First-principles data

Calculations on the (100) surface of Sr2Ag2Ga in C2/c (10.0 Å film) with r2SCAN+rVV10 yield a vacuum work function of 2.51 eV. With HSE06, we obtain for a neutral vacancy on the aluminum sublattice in intermetallic V3Al in Cmmm (36-atom cell) a mean density of states in a window of roughly ±0.4 eV centred on EF of 0.814 states/eV per atom. Calculations on a magnesium atom occupying a zinc lattice site in intermetallic TiFe4Zn in F-43m (1 in 4) with PBEsol+DMFT yield a long-time d-shell moment in the paramagnet (maximum over sites) of 1.179 μB and a maximum equal-time d-shell moment of 2.087 μB. With HSE06, we obtain for YScCu2O2Se2 in P4mm a theoretical energy band gap of 2.23 eV.